formula, case, method, remark, result
"germanium (100) surface, initially bare with p(2×2) buckled dimers, with 3.1 × 10¹⁴ H atoms/cm² adsorbed", "reaction H(g) → H(surface), lateral cell area of 1.28 nm²", HSE06//r2SCAN+rVV10, r2SCAN+rVV10 missed its lab check on metals, "coverage-averaged reaction energy, 0 → this coverage -2.87 eV"
"Si0.5Ge0.5(100)-(2×1), one H per dimer atom, with 4.9 H per nm² then replaced by Cl", "reaction H(surface) + 1/2 Cl2(g) → Cl(surface) + 1/2 H2(g), lateral cell area of 1.23 nm²", HSE06//r2SCAN+rVV10, r2SCAN+rVV10 missed its lab check on metals; one random arrangement of the alloy, "coverage-averaged reaction energy, 0 → this coverage -1.54 eV"
"initially bare amorphous InGaZnO4, after replacing 6.0 O per nm² by S", "reaction O(surface) + 1/2 S2(g) → S(surface) + 1/2 O2(g), 1.16 nm² cell", HSE06//r2SCAN+rVV10, "not checked against measurements; a rebuilt layer, which a real surface needn't reach; one patch of a glass that a learned potential made", "coverage-averaged reaction energy, 0 → this coverage 0.57 eV"
"rearranged form of bare β-Ga2O3(010), after replacing 5.1 O per nm² by S", "reaction O(surface) + H2S(g) → S(surface) + H2O(g), 1.37 nm² cell", rev-vdW-DF2//r2SCAN+rVV10, not checked against measurements, "coverage-averaged reaction energy, 0 → this coverage -0.95 eV; mean reaction energy between 2.9 nm⁻² and this coverage -0.62 eV"
clean Ir(100) surface after uptake of 27.2 H atoms/nm², "reaction 1/2 H2(g) → H(surface), lateral cell area of 1.18 nm²", RPBE//r2SCAN+rVV10, r2SCAN+rVV10 missed its lab check, "coverage-averaged reaction energy, 0 → this coverage -0.30 eV; mean reaction energy between 20.4 nm⁻² and this coverage 0.04 eV"
clean Cu(111) surface after uptake of 9.1 Br atoms/nm², "reaction HBr(g) → Br(surface) + 1/2 H2(g), lateral cell area of 0.66 nm²", rev-vdW-DF2//r2SCAN+rVV10, "r2SCAN+rVV10 missed its lab check; a rebuilt layer, which a real surface needn't reach", "coverage-averaged reaction energy, 0 → this coverage -0.87 eV"
"β-Si3N4(0001) with 6.0 NH2 and 6.0 NH per nm², after replacing 6.0 NH2 per nm² by F", "reaction NH2(surface) + 1/2 F2(g) → F(surface) + 1/2 N2(g) + H2(g), 1.50 nm² cell", rev-vdW-DF2//r2SCAN+rVV10, not checked against measurements, "coverage-averaged reaction energy, 0 → this coverage -2.79 eV"
clean Mo(110) surface after uptake of 10.7 F atoms/nm², "reaction F(g) → F(surface), lateral cell area of 0.84 nm²", r2SCAN+rVV10, this method missed its lab check, "coverage-averaged reaction energy, 0 → this coverage -5.17 eV"
"initially bare GaN(10-10), after replacing 1.0 N per nm² by 3 Cl each", "reaction N(surface) + 3 HCl(g) → 3 Cl(surface) + NH3(g), 0.99 nm² cell", RPBE//r2SCAN+rVV10, not checked against measurements, "coverage-averaged reaction energy, 0 → this coverage -3.48 eV"
"Cl-exchanged α-cristobalite SiO2(101) (initially 4.9 single silanols per nm², 2.5 OH per nm² replaced by Cl)", "reaction OH(surface) + HCl(g) → Cl(surface) + H2O(g), lateral cell area of 1.63 nm²", rev-vdW-DF2//r2SCAN+rVV10, not checked against measurements, "coverage-averaged reaction energy, 0 → this coverage 0.17 eV; mean reaction energy between 1.2 nm⁻² and this coverage 0.16 eV"
"initially bare amorphous HfO2, after adsorbing 7.5 HF per nm²", "reaction HF(g) → HF(surface, split or whole), 1.20 nm² cell", r2SCAN+rVV10, "not checked against measurements; a rebuilt layer, which a real surface needn't reach; one patch of a glass that a learned potential made", "coverage-averaged reaction energy, 0 → this coverage -1.71 eV; mean reaction energy between 5.0 nm⁻² and this coverage -1.29 eV"
"initially bare AlN(10-10), after adsorbing 2.2 Cl per nm²", "reaction HCl(g) → Cl(surface) + 1/2 H2(g), 0.93 nm² cell", r2SCAN+rVV10, not checked against measurements, "coverage-averaged reaction energy, 0 → this coverage -0.91 eV"
clean Ru(0001) surface after uptake of 5.3 O atoms/nm², "reaction 1/2 O2(g) → O(surface), lateral cell area of 0.76 nm²", RPBE//r2SCAN+rVV10, r2SCAN+rVV10 missed its lab check, "coverage-averaged reaction energy, 0 → this coverage -2.45 eV; mean reaction energy between 4.0 nm⁻² and this coverage -1.96 eV"
initially unpassivated NiAl(110) with oxygen adsorbed to an areal density of 1.1 atoms/nm², "reaction O(g) → O(surface), lateral cell area of 0.92 nm²", rev-vdW-DF2//r2SCAN+rVV10, r2SCAN+rVV10 missed its lab check, "coverage-averaged reaction energy, 0 → this coverage -6.26 eV"
initially bare monoclinic ZrO2 (-111) surface after exchanging 1.5 O nm⁻² for 2 F apiece, "reaction O(surface) + F2(g) → 2 F(surface) + 1/2 O2(g), lateral cell area of 1.33 nm²", RPBE//r2SCAN+rVV10, not checked against measurements, "coverage-averaged reaction energy, 0 → this coverage -4.86 eV"
"Cl-substituted bixbyite Y2O3(111) (initially bare, 6.2 O nm⁻² replaced, 2 Cl for each)", "reaction O(surface) + Cl2(g) → 2 Cl(surface) + 1/2 O2(g), lateral cell area of 1.94 nm²", rev-vdW-DF2//r2SCAN+rVV10, "not checked against measurements; a rebuilt layer, which a real surface needn't reach", "coverage-averaged reaction energy, 0 → this coverage -1.29 eV"
"Si(111), with one Cl on each top Si atom, after adsorbing 3.5 Cl per nm²", "reaction 1/2 Cl2(g) → Cl(surface), 1.15 nm² cell", RPBE//r2SCAN+rVV10, "r2SCAN+rVV10 missed its lab check on metals; a rebuilt layer, which a real surface needn't reach", "coverage-averaged reaction energy, 0 → this coverage -0.45 eV; mean reaction energy between 1.7 nm⁻² and this coverage -1.02 eV"
initially clean InP(110) with 4.1 adsorbed HF molecules per nm², "reaction HF(g) → HF(surface, split or whole), lateral cell area of 1.47 nm²", rev-vdW-DF2//r2SCAN+rVV10, "r2SCAN+rVV10 missed its lab check on metals; a rebuilt layer, which a real surface needn't reach", "coverage-averaged reaction energy, 0 → this coverage -1.00 eV; mean reaction energy between 2.0 nm⁻² and this coverage -1.02 eV"
clean Al(111) surface after uptake of 1.2 H atoms/nm², "reaction 1/2 H2(g) → H(surface), lateral cell area of 0.83 nm²", r2SCAN+rVV10, this method missed its lab check, "coverage-averaged reaction energy, 0 → this coverage 0.19 eV"
clean Ni(100) surface after uptake of 1.0 S atoms/nm², "reaction S(g) → S(surface), lateral cell area of 0.96 nm²", rev-vdW-DF2//r2SCAN+rVV10, r2SCAN+rVV10 missed its lab check, "coverage-averaged reaction energy, 0 → this coverage -6.03 eV"
"Cl/NiSi(010) (coverage 7.1 atoms nm⁻², clean starting surface, Pnma cell with b shortest)", "reaction Cl(g) → Cl(surface), lateral cell area of 1.13 nm²", RPBE//r2SCAN+rVV10, "not checked against measurements; a rebuilt layer, which a real surface needn't reach; the starting surface has a lower form", "coverage-averaged reaction energy, 0 → this coverage -2.90 eV"
"restructured hexagonal La2O3(0001) surface, hydroxylated with OH groups, onto which 6.7 HCl per nm² have been adsorbed", "reaction HCl(g) → HCl(surface, split or whole), lateral cell area of 1.20 nm²", RPBE//r2SCAN+rVV10, "not checked against measurements; a rebuilt layer, which a real surface needn't reach", "coverage-averaged reaction energy, 0 → this coverage -1.50 eV; mean reaction energy between 5.0 nm⁻² and this coverage -2.02 eV"
initially unpassivated TiN(100) with oxygen adsorbed to an areal density of 8.4 atoms/nm², "reaction 1/2 O2(g) → O(surface), lateral cell area of 0.71 nm²", RPBE//r2SCAN+rVV10, "not checked against measurements; a rebuilt layer, which a real surface needn't reach; the slab may be too thin", "coverage-averaged reaction energy, 0 → this coverage -2.91 eV; mean reaction energy between 5.6 nm⁻² and this coverage -2.87 eV"
"fluorinated α-Al2O3(0001) with a bridging F coverage of 15.3 per nm², in which 2.9 O per nm² have been replaced by 2 F each", "reaction O(surface) + 2 HF(g) → 2 F(surface) + H2O(g), lateral cell area of 1.37 nm²", HSE06//r2SCAN+rVV10, "not checked against measurements; a rebuilt layer, which a real surface needn't reach", "coverage-averaged reaction energy, 0 → this coverage -0.43 eV; mean reaction energy between 2.2 nm⁻² and this coverage -0.16 eV"